crystal	symmetry	system	theory	lattice strain Δd/d_0 of the (0001) planes [%]
InAlO3	R3m	+2.4% biaxial strain in the (0001) plane	DFT-PBEsol	-2.013
4H hexagonal Ag	-	-4.5% biaxial strain parallel to (0001)	DFT-PBEsol	3.370
NiAs-type IrSn	P63/mmc	-0.8% biaxial strain parallel to (0001)	DFT-PBEsol	0.693
wurtzite ZnO	P63mc	-1% biaxial strain in the (0001) plane	DFT-PBEsol	1.020
BaAlGeH	P3m1	-1% biaxial strain parallel to (0001)	DFT-PBEsol	0.786
Zn2STe	P3m1	+1% biaxial strain parallel to (0001)	DFT-PBEsol	-0.565
GaBAs2	R3m	+1.6% biaxial strain in the (0001) plane	DFT (r2SCAN)	-0.524
SiGe	P-3m1	+3% biaxial strain parallel to (0001)	DFT (r2SCAN)	-0.732
hexagonal TiB2	-	+2% biaxial strain parallel to (0001)	DFT-PBEsol	-0.908
anti-NiAs-type NbN	-	-2.4% biaxial strain parallel to (0001)	DFT-PBEsol	1.340
alpha-Ti	P63/mmc	-3.6% biaxial strain parallel to (0001)	DFT-PBEsol	3.276
rosiaite (PbSb2O6)	-	+2% biaxial strain parallel to (0001)	DFT-PBEsol	-2.312
rhombohedral Sb	-	+2% biaxial strain parallel to (0001)	DFT-PBEsol	-2.096
wurtzite AlN	P63mc	-1% biaxial strain in the (0001) plane	DFT-PBEsol	0.606
TiSi2C3	P3m1	-0.75% biaxial strain parallel to (0001)	DFT-PBEsol	0.330
3R-AgInO2	-	+3% biaxial strain parallel to (0001)	DFT-PBEsol	-1.680
lithium niobite (LiNbO2)	-	-1.5% biaxial strain parallel to (0001)	DFT-PBEsol	0.557
O3-NaRhO2	R-3m	-1.5% biaxial strain in the (0001) plane	DFT-PBEsol	1.428
MgZnSe2	P3m1	-1.5% biaxial strain in the (0001) plane	DFT-PBEsol	1.151
ScAlN2	P3m1	+1.2% biaxial strain parallel to (0001)	DFT-PBEsol	-1.996
α-quartz SiO2	P3121	+3% biaxial strain parallel to (0001)	DFT-PBEsol	-0.302